DFT results

When Li4PbS4Se2Sn [Cm, no. 8] is calculated with GGA-PBEsol, the formation energy is -0.79 eV/atom. We ran r²SCAN on the V_Mo (q = 0) defect (site 3 of 5) in Mo12PtSi3 [Pmmm, no. 47] (32-atom host supercell) and found that its DOS near EF (about ±0.4 eV) is 0.624 states/eV per atom.